First-principles data

r2SCAN+rVV10 predicts that an α-In₂Se₃-type monolayer of In₂S₂Se (S-In-S-In-Se from the bottom) (relaxed from a polar start, fourfold metal below and sixfold above) (remark: not checked against measurements; another form is lower than the polar one) has a distance between the top and bottom atomic planes of 6.46 angstrom, a height of the central anion above the average metal height of 0.391 angstrom, an out-of-plane 2D polarization (positive upward) of -12.64 pC/m and a ΔV (vacuum above minus vacuum below) of -1.427 V.